First-principles data

RhAuSn₂(101̄0) surface in #164, film thickness 10.8 Å
functional: r2SCAN
avg. NN distance r_NN: 2.669 Å
vertical distance between the film's topmost and bottommost nuclei: 9.295 Å
smallest interatomic separation: 2.598 Å